DFT results

We ran LDA on the (11-20) surface plane of yttrium copper silicide YCuSi in No. 194 (8.2 Å thick film) and found that its electronic DOS in a window of about ±0.2 eV centered on the Fermi energy is 0.478 states/eV per atom.
We ran HSE06 on the (100) surface of Pd2Al in Pnma (5.4 Å film) and found that its electronic DOS in a window of about ±0.2 eV centered on the Fermi energy is 0.396 states/eV per atom.
We ran r²SCAN on the (0001) surface of Ti6Ta2Mo in P-3 (5.6 Å film) (remark: doubtful: the cells may differ in a second way, such as a distortion that only some of them made, so their differences needn't come from the stated change) and found that its electronic DOS in a window of about ±0.2 eV centered on the Fermi energy is 1.600 states/eV per atom.
We ran PBEsol on the (11-20) surface plane of hafnium mononitride in No. 194 (4.7 Å thick film) (remark: doubtful) and found that its electronic DOS in a window of about ±0.2 eV centered on the Fermi energy is 0.468 states/eV per atom.
When the (110) surface of Pd8Au2Te in C2/m (11.6 Å film) is calculated with PBEsol, the electronic DOS in a window of about ±0.2 eV centered on the Fermi energy is 0.936 states/eV per atom.
We ran r²SCAN+SOC on the (111) surface plane of Ir-Rh compound Ir3Rh in No. 221 (13.2 Å thick film) (remark: doubtful) and found that its electronic DOS in a window of about ±0.2 eV centered on the Fermi energy is 1.076 states/eV per atom.
We ran BEEF-vdW on the (001) surface plane of zirconium nickel silicide ZrNiSi in No. 139 (12.9 Å thick film) and found that its electronic DOS in a window of about ±0.2 eV centered on the Fermi energy is 0.619 states/eV per atom.
When the Co-Pt-Cu compound Co3Pt4Cu in No. 123 is calculated with HSE06 (remark: doubtful: the cells may be in different spin or electronic states, so their differences needn't come from the stated change), the electronic DOS in a window of about ±0.2 eV centered on the Fermi energy is 0.432 states/eV per atom, the spin polarisation near the Fermi level is -44.72 % and the highest spin moment of any atom is 2.405 Bohr magnetons.
We ran r²SCAN on the (100) surface plane of Hf-Zr-Rh compound Hf2Zr3Rh3 in No. 71 (5.1 Å thick film) and found that its electronic DOS in a window of about ±0.2 eV centered on the Fermi energy is 0.765 states/eV per atom.
We ran HSE06 on the (11-20) surface of Ir3Co in R-3m (8.0 Å film) and found that its electronic DOS in a window of about ±0.2 eV centered on the Fermi energy is 0.575 states/eV per atom, its spin polarisation near the Fermi level is -10.23 % and its highest spin moment of any atom is 2.433 Bohr magnetons.
When the (100) surface plane of V-W-Ru compound VWRu in No. 129 (4.5 Å thick film) is calculated with MGGAC (remark: doubtful), the electronic DOS in a window of about ±0.2 eV centered on the Fermi energy is 0.718 states/eV per atom, the spin polarisation near the Fermi level is 13.89 % and the highest spin moment of any atom is 1.638 Bohr magnetons.
When the Nb-Ga compound NbGa in No. 141 is calculated with r²SCAN+D3(BJ)-ATM, the electronic DOS in a window of about ±0.2 eV centered on the Fermi energy is 0.260 states/eV per atom.
When the (0001) surface plane of hafnium disilicide in No. 180 (11.3 Å thick film) is calculated with r²SCAN (remark: doubtful), the electronic DOS in a window of about ±0.2 eV centered on the Fermi energy is 0.372 states/eV per atom.
When the Mg-Y compound Mg3Y2 in No. 123 is calculated with r²SCAN, the electronic DOS in a window of about ±0.2 eV centered on the Fermi energy is 0.764 states/eV per atom.
We ran PBEsol on the (11-20) surface plane of ordered Ba0.5Ca0.5AgZn in No. 164 (9.3 Å thick film) and found that its electronic DOS in a window of about ±0.2 eV centered on the Fermi energy is 0.627 states/eV per atom.
When the (10-10) surface of RhPdAs in P-62m (11.1 Å film) is calculated with r²SCAN, the electronic DOS in a window of about ±0.2 eV centered on the Fermi energy is 0.380 states/eV per atom.
We ran BEEF-vdW on the (101) surface plane of Mg-Rh-Zn compound Mg2Rh2Zn in No. 127 (13.2 Å thick film) (remark: doubtful) and found that its electronic DOS in a window of about ±0.2 eV centered on the Fermi energy is 0.508 states/eV per atom.
When the (110) surface plane of Mg-Zr-Pd compound MgZrPd2 in No. 123 (9.1 Å thick film) is calculated with mBEEF, the electronic DOS in a window of about ±0.2 eV centered on the Fermi energy is 0.564 states/eV per atom.
When the (10-11) surface of Mg2In3 in R-3m (11.5 Å film) is calculated with r²SCAN+rVV10, the electronic DOS in a window of about ±0.2 eV centered on the Fermi energy is 0.387 states/eV per atom.
When the lanthanum nickel bismuth arsenide LaNi2BiAs in No. 129 is calculated with LDA (remark: doubtful), the electronic DOS in a window of about ±0.2 eV centered on the Fermi energy is 0.440 states/eV per atom.
We ran r²SCAN+SOC on the (101) surface plane of barium ruthenium phosphide BaRuP in No. 129 (7.4 Å thick film) and found that its electronic DOS in a window of about ±0.2 eV centered on the Fermi energy is 0.592 states/eV per atom.
When the (11-20) surface of TiRhZn in P-3m1 (6.5 Å film) is calculated with r²SCAN, the electronic DOS in a window of about ±0.2 eV centered on the Fermi energy is 0.683 states/eV per atom.
We ran HISS on the (10-10) surface plane of Ca-Ag-Ga compound CaAg2Ga in No. 166 (5.2 Å thick film) (remark: doubtful) and found that its electronic DOS in a window of about ±0.2 eV centered on the Fermi energy is 0.383 states/eV per atom.
When the (110) surface of LaPt in Fm-3m (4.2 Å film) is calculated with r²SCAN, the electronic DOS in a window of about ±0.2 eV centered on the Fermi energy is 0.924 states/eV per atom.
We ran PBEsol on the (110) surface plane of Sc-Ti-In compound Sc4TiIn5 in No. 123 (6.6 Å thick film) and found that its electronic DOS in a window of about ±0.2 eV centered on the Fermi energy is 1.126 states/eV per atom, its spin polarisation near the Fermi level is -5.68 % and its highest spin moment of any atom is 0.855 Bohr magnetons.
When a (010) film of AuAsTe (about 8 Å thick (on the ordered crystal's own axes), with P for the outermost As) is calculated with PBEsol, the electronic DOS in a window of about ±0.2 eV centered on the Fermi energy is 0.361 states/eV per atom.
We ran r²SCAN+D3(BJ) on the (110) surface of Zr2Al3 in P4/m (18.7 Å film) and found that its electronic DOS in a window of about ±0.2 eV centered on the Fermi energy is 0.596 states/eV per atom.
When the iron aluminum silicide Fe5AlSi4 in No. 123 is calculated with LDA, the electronic DOS in a window of about ±0.2 eV centered on the Fermi energy is 0.378 states/eV per atom.
When NiHf2GeSi in No. 12 is calculated with HSE06, the electronic DOS in a window of about ±0.2 eV centered on the Fermi energy is 0.386 states/eV per atom.
When the Co-Pd-Ni compound CoPd2Ni5 in No. 71 is calculated with BEEF-vdW, the electronic DOS in a window of about ±0.2 eV centered on the Fermi energy is 1.187 states/eV per atom, the spin polarisation near the Fermi level is -71.35 % and the highest spin moment of any atom is 1.772 Bohr magnetons.
When the (100) surface plane of Au-Ag compound Au3Ag8 in No. 12 (8.7 Å thick film) is calculated with AM05 (remark: doubtful), the electronic DOS in a window of about ±0.2 eV centered on the Fermi energy is 0.269 states/eV per atom.
When GeSeTe in Pmm2 is calculated with PBEsol+D3, the electronic DOS in a window of about ±0.2 eV centered on the Fermi energy is 0.321 states/eV per atom and the mean Fermi velocity ⟨v_F⟩ is 5.134 10⁵ m/s.